DFT results

Calculations on Eu-doped antipolar orthorhombic Pbca ZrO2 with 12.5% Eu on the cation sites and 3.12% charge-compensating O vacancies on the O sites (zero stress, one Zr28Eu4O62 special quasirandom structure (SQS)) with GGA-PBEsol (remark: not checked against measurements; a more distorted form of the stress-free polar phase is lower) yield an energy referenced to the polar Pca21 structure of -12.2 meV per formula unit.
With HSE06 on r2SCAN+rVV10 geometries, we obtain for tetragonal (P42/nmc) Hf0.5Zr0.5O2 doped with La on 6.25% of the cation sites, with compensating vacancies on 1.56% and uncompensated vacancies on 1.56% of the O sites (zero stress, one Hf15Zr15La2O62 special quasirandom structure (SQS)) (remark: the same calculation in r2SCAN+rVV10 missed its lab check; the tetragonal cell is distorted, and is tetragonal only on average) an energy referenced to the polar Pca21 structure of 11.4 meV per formula unit.
With GGA-PBEsol, we obtain for Pbca HfO2 doped with 3.12% Ca on the cation sublattice, with 1.56% charge-compensating plus 3.12% uncompensated vacancies on the O sublattice (zero stress, one Hf31CaO61 special quasirandom structure (SQS)) (remark: not checked against measurements) an energy referenced to the polar Pca21 structure of -13.4 meV per formula unit.
With GGA-PBEsol, we obtain for HfO2 with the monoclinic P21/c structure and dual cation substitution by Ca (3.12%) and Mo (3.12%) (zero stress, one Hf30CaMoO64 special quasirandom structure (SQS)) (remark: not checked against measurements) an energy referenced to the polar Pca21 structure of -54.5 meV per formula unit.
With DFT-LDA, we obtain for P21/c ZrO2 with 6.25% Al on the cation sublattice, 1.56% compensating vacancies on the O sublattice and sequential dopant filling of adjacent (010) cation planes (indexed in the polar cell) (no external stress, supercell composition Zr30Al2O63) (remark: not checked against measurements) an energy referenced to the polar Pca21 structure of -36.3 meV per formula unit.
With GGA-PBEsol, we obtain for scandium and tungsten co-doped ZrO2, antipolar orthorhombic phase (Pbca), at 6.25% and 3.12% of cation sites, respectively (zero stress, one Zr29Sc2WO64 special quasirandom structure (SQS)) (remark: not checked against measurements) an energy referenced to the polar Pca21 structure of -9.5 meV per formula unit.
Calculations on antipolar orthorhombic (Pbca) Hf0.5Zr0.5O2 with Sr on 6.25% of the cation sites and Ta on 12.5% of the cation sites (stress-free, one quasi-random Hf13Zr13Ta4Sr2O64 cell) with DFT-LDA (remark: not checked against measurements) yield an energy referenced to the polar Pca21 structure of -15.3 meV per formula unit.
Calculations on HfO2 in the tetragonal P42/nmc phase with 6.25% barium and 12.5% niobium substitution on the cation sublattice (zero stress, one Hf26Nb4Ba2O64 special quasirandom structure (SQS)) with r2SCAN+rVV10 (remark: this method missed its lab check; the tetragonal cell is distorted, and is tetragonal only on average) yield an energy referenced to the polar Pca21 structure of 16.0 meV per formula unit.
Calculations on ZrO2 with the monoclinic P21/c structure and dual cation substitution by La (12.5%) and Mo (6.25%) (zero stress, one Zr26La4Mo2O64 special quasirandom structure (SQS)) with DFT-LDA (remark: not checked against measurements; the monoclinic phase is strongly distorted) yield an energy referenced to the polar Pca21 structure of -12.1 meV per formula unit.
Calculations on m-Hf0.5Zr0.5O2 (P21/c) with 1.56% Se on the anion sublattice (zero stress, one Hf16Zr16O63Se special quasirandom structure (SQS)) with GGA-PBEsol (remark: not checked against measurements) yield an energy referenced to the polar Pca21 structure of -59.6 meV per formula unit.
Calculations on lanthanum and vanadium co-doped HfO2, antipolar orthorhombic phase (Pbca), at 3.12% and 3.12% of cation sites, respectively (zero stress, one Hf30LaVO64 special quasirandom structure (SQS)) with GGA-PBEsol (remark: not checked against measurements) yield an energy referenced to the polar Pca21 structure of -13.8 meV per formula unit.
With r2SCAN+rVV10, we obtain for monoclinic (P21/c) Hf0.5Zr0.5O2 with N on 3.12% of the anion sites and F on 3.12% of the anion sites (stress-free, one quasi-random Hf16Zr16O60N2F2 cell) (remark: not checked against measurements) an energy referenced to the polar Pca21 structure of -45.4 meV per formula unit.
With r2SCAN+rVV10, we obtain for HfO2 in its antipolar Pbca polymorph with 6.25% of the cation sites occupied by La, 1.56% O vacancies for compensation and a layered dopant arrangement filling adjacent cation planes in turn normal to the polar phase's b direction (no external stress, supercell composition Hf30La2O63) (remark: not checked against measurements) an energy referenced to the polar Pca21 structure of -17.9 meV per formula unit.
With r2SCAN+rVV10, we obtain for aluminum and vanadium co-doped HfO2, antipolar orthorhombic phase (Pbca), at 9.38% and 9.38% of cation sites, respectively (zero stress, one Hf26Al3V3O64 special quasirandom structure (SQS)) (remark: not checked against measurements) an energy referenced to the polar Pca21 structure of 33.4 meV per formula unit.
With HSE06 on r2SCAN+rVV10 geometries, we obtain for strontium and tungsten co-doped ZrO2, antipolar orthorhombic phase (Pbca), at 6.25% and 6.25% of cation sites, respectively (zero stress, one Zr28Sr2W2O64 special quasirandom structure (SQS)) (remark: not checked against measurements) an energy referenced to the polar Pca21 structure of -4.8 meV per formula unit.
With r²SCAN, we obtain for barium and tungsten co-doped HfO2, antipolar orthorhombic phase (Pbca), at 6.25% and 6.25% of cation sites, respectively (zero stress, one Hf28Ba2W2O64 special quasirandom structure (SQS)) (remark: not checked against measurements) an energy referenced to the polar Pca21 structure of -7.0 meV per formula unit.